crystal, symmetry, system, theory, remark, pair interaction energy (negative = attractive) [eV]
Cu4Al7NiO16, No. 20, middle impurity pair, DFT-PBEsol, "doubtful: the cells may differ in a second way, such as a distortion that only some of them made, so their differences needn't come from the stated change", 0.036
WV2O5N, No. 35, near configuration, BLYP, doubtful: it includes the strain energy of another functional's geometry, 0.157
Y4Zn2Ge2AsN7, No. 1, middle impurity pair, DFT-HSE06, doubtful: the reference from which the result counts may be unsound, 2.873
Hf2ZrTiAsS7, No. 1, middle impurity pair, r2SCAN+D3(BJ), doubtful, -0.188
Na2Pb25Se27, No. 107, middle impurity pair, DFT-PBEsol, doubtful, 0.498
TaMo7Ga4C4, No. 39, pair in the far arrangement, PET-OMAD-S (machine-learned potential), -, 0.015
Zr6NiSi5, Amm2, middle pair, PET-OMat-S (machine-learned potential), -, 0.389
Rb2I2Cl11F, No. 1, near configuration, DFT-HSE06, doubtful: it includes the strain energy of another functional's geometry, -0.035
InGa5AlSb7, No. 8, pair in the far arrangement, r2SCAN+D3(BJ), -, -0.018
B24C5As, No. 1, near configuration, DFT-r2SCAN, doubtful: the reference from which the result counts may be unsound, 0.478
Fe25Ir2, No. 139, middle impurity pair, HISS, doubtful: it includes the strain energy of another functional's geometry, 48.87
Mo15Si2Sb10, No. 8, middle impurity pair, DFT-HSE06, doubtful: it includes the strain energy of another functional's geometry, -0.120